Computed values

crystal; space group; method; shortest distance from In to its first shell of neighbours [Å]; longest distance from In to its first shell of neighbours [Å]
GaIn₄ScN₆; C2/m, No. 12; DFT (PBEsol); 2.281; 2.361